| compound | space group | system | method | remark | substitutional energy [eV] |
|---|---|---|---|---|---|
| ordered InSb0.25P0.75 | No. 215 | phosphorus-site nitrogen, 1/12 substitution | PBEsol | - | 1.26 |
| Li3As | P6/mmm | Hg substituting for Li (2-fold site), 1 in 24 | PBE+D3(BJ) | doubtful: it includes the strain energy of another functional's geometry | 1.01 |
| MgZn2O3 | No. 156 | magnesium-site lanthanum (site 1 of 2), 1/6 substitution | LDA | doubtful: it includes the strain energy of another functional's geometry | 0.54 |
| Cd5ZnS5Se | No. 3 | sulfur-site chlorine (site 2 of 3), 1/10 substitution | r2SCAN | doubtful: it includes the strain energy of another functional's geometry | 0.84 |
| TaWN2 | No. 25 | nitrogen-site chlorine (next to 4 Ta and 2 W), 1/16 substitution | rSCAN | doubtful: it includes the strain energy of another functional's geometry | 6.22 |
| Sc3In2N5 | C2/m | Zr substituting for Sc (site 1 of 2), 1 in 9 | LDA | doubtful: it includes the strain energy of another functional's geometry | 0.85 |
| WMoTe4 | P-6m2 | V substituting for W, 1 in 4 | PET-OMat-S (machine-learned potential) | doubtful: it includes the strain energy of another functional's geometry | -0.73 |
| tellurium monoiodide | - | iodine-site selenium (2-fold site) in a sheet, 1/16 substitution | PBEsol+D3 | doubtful: it includes the strain energy of another functional's geometry | 1.20 |